Simulation summary

* LaSc₂P₃ [P3̄m1, #164]: r²SCAN average La Bader charge 1.64 e, average Sc Bader charge 1.73 e, average P Bader charge -1.70 e